- zinc blende SiGe, +2.4% (111) biaxial strain: LC-ωPBE theoretical Eg^dir 7.135 eV, total energy per atom referenced to zero strain 18.03 meV/atom, ⟨σ∥⟩ (tension positive) 5.927 GPa
- CsAgC2 [P42/mmc]: hybrid DFT (HSE06) theoretical Eg^dir 3.465 eV
- orthorhombic Al2PSb [Pmn21]: DFT (r2SCAN) theoretical Eg^dir 0.803 eV
- trigonal HfTi2SSe5 [P3m1], fixed HfSn2SSe5 cell: r2SCAN+D3(BJ) theoretical Eg^dir 0.412 eV
- cubic Sr2AlNbO6 [Fm-3m], +1.5% [111] uniaxial strain: LDA (VWN) theoretical Eg^dir 2.943 eV
- BaCa2SeO6 [R-3], +2% biaxial strain in the (0001) plane, other dimensions held: PBE0 theoretical Eg^dir 5.425 eV, total energy per atom referenced to zero strain 9.004 meV/atom, ⟨σ∥⟩ (tension positive) 4.817 GPa
- trigonal Zr3S2Se4 [P-3m1], -2% (0001) biaxial strain: GFN1-xTB (tight binding) (remark: doubtful: it relaxed to a cell whose proportions differ from the given one's by over 8%) theoretical Eg^dir 0.153 eV
- orthorhombic LaLu3O6 [Pmn21], -1% (100) biaxial strain: DFT (r2SCAN) theoretical Eg^dir 2.968 eV
- trigonal InAl3SbAs3 [P3m1], -3% (10-10) biaxial strain: hybrid DFT (HSE06) theoretical Eg^dir 0.950 eV, total energy per atom referenced to zero strain 20.14 meV/atom, ⟨σ∥⟩ (tension positive) -4.265 GPa
- trigonal Pt3S2Se4 [P3m1]: HISS theoretical Eg^dir 1.372 eV
- CsAuZrF6 [C2], on the lattice of CsInZrF6: WC theoretical Eg^dir 1.820 eV
- ScGaN2 [Cm], +2% uniaxial strain along [010]: hybrid DFT (HSE06) theoretical Eg^dir 2.864 eV, total energy per atom referenced to zero strain 3.000 meV/atom, uniaxial stress σ (positive in tension) 3.808 GPa
- monoclinic Ga2O3, +3% (010) biaxial strain: CAM-B3LYP theoretical Eg^dir 6.944 eV; vs measured: unstrained Ga2O3 (β, C2/m): smallest direct gap = 4.9 eV (ARPES)
- orthorhombic GaAlAsSb [Pmm2], -1.6% (001) biaxial strain: DFT (PBEsol) (remark: doubtful: the gap is so narrow that the bands may be crossed or inverted) theoretical Eg^dir 0.289 eV
- orthorhombic SnSi7 [Amm2]: DFT (LDA) (remark: doubtful: the gap is so narrow that the bands may be crossed or inverted) theoretical Eg^dir 0.232 eV
- rhombohedral CoIr3Sb4S4 [R3]: hybrid DFT (HSE06) theoretical Eg^dir 2.131 eV
- trigonal Rb2YScS4 [P-3m1], fixed Cs2YScS4 cell: GW (G0W0 from r2SCAN) theoretical Eg^dir 4.260 eV
- trigonal Mg2In2Se5 [P-3m1]: r2SCAN+D3(BJ) theoretical Eg^dir 1.108 eV
- tetragonal Na2PdH4 [I4/mmm]: DFT (PBEsol) theoretical Eg^dir 2.152 eV
- orthorhombic In5Sb3S3 [Pmm2]: CAM-B3LYP theoretical Eg^dir 2.841 eV
- Cu2HgIn2Se3S2 [Cm]: hybrid DFT (HSE06) theoretical Eg^dir 0.703 eV
- trigonal Hf2CN4 [P-3m1]: hybrid DFT (HSE06) theoretical Eg^dir 3.837 eV, orientationally averaged effective hole mass (harmonic average) 1.306 m_0
- monoclinic CaMg3Se4 [Cm], -3.6% [010] uniaxial strain: hybrid DFT (HSE06) theoretical Eg^dir 3.506 eV
- rhombohedral Bi2S2Se [R-3m], +0.8% [1-100] uniaxial strain: LDA (VWN) theoretical Eg^dir 0.635 eV